Q: What does WC give for LaSn (Pm-3m)?
A: The density of states within about 0.2 eV of the Fermi level is 1.440 states/eV per atom and the mean Fermi velocity is 3.796 10⁵ m/s.

Q: What does r²SCAN give for ordered Ge₀.₂Si₀.₈C (Cm, no. 8) (at the lattice parameters of SnSi₄C₅)?
A: The mean distance to the nearest neighbour is 1.928 Å and the mean distance from the Ge site to its 4 nearest neighbours is 2.006 Å.

Q: What does PBEsol give for Ru1 Ti3 Zn2 (I4/mmm, no. 139) (I4/mmm-type order, 56% pairs of dissimilar atoms)?
A: The energy of formation is -0.36 eV per atom.

Q: What does rVV10 give for C₃H₁₂AlN (R3m, no. 160) ((11-20) plane strained biaxially by +1.2%) (remark: doubtful)?
A: The hole mass (harmonic mean over directions) is 2.969 m_e.

Q: What does GLLB-SC give for ordered Ta₁.₅Nb₀.₅O₅ (Cm, no. 8) (at 8 GPa) (remark: doubtful: the cell's symmetry or starting geometry may have kept it from a lower structure)?
A: The hole mass (harmonic mean over directions) is 3.000 m_e.

Q: What does r²SCAN give for Au4 Ba1 Sb2 (R-3m, no. 166)?
A: The energy of formation is -0.40 eV per atom.

Q: What does HSE12 give for ZrNbC2 (P-6m2) (at 5 GPa)?
A: The density of states within about 0.2 eV of the Fermi level is 0.362 states/eV per atom and the mean Fermi velocity is 6.542 10⁵ m/s.

Q: What does r2SCAN+D3(BJ) give for SbP5 (Cm) (-4.5% biaxial strain in the (001) plane)?
A: The longest distance from Sb to its first shell of neighbours is 2.850 Å and the strain normal to the (001) plane is 2.258 %.

Task: estimate the r2SCAN+D3(BJ) result for C₄H₆N₄O₃S₂ (P-1, no. 2) (remark: doubtful).
Answer: hole mass (harmonic mean over directions) 6.071 m_e

Task: estimate the r²SCAN result for Ca1 Hf1 O6 Sc2 (P4/mmm, no. 123).
Answer: volume 12.4 Å³ per atom

Q: What does HSE06 give for Lu1 S4 Te2 Y3 (P-1, no. 2) (P-1-type order, 43% pairs of dissimilar atoms)?
A: The calculated band gap is 2.58 eV.

Q: What does r²SCAN give for Mg4CdS4Te (I4/m)?
A: The density is 3.884 g/cm³, the mean distance to the nearest neighbour is 2.566 Å, the lattice constant a is 8.557 Å, the lattice constant c is 5.436 Å and the mean distance from the Mg site to its 6 nearest neighbours is 2.697 Å.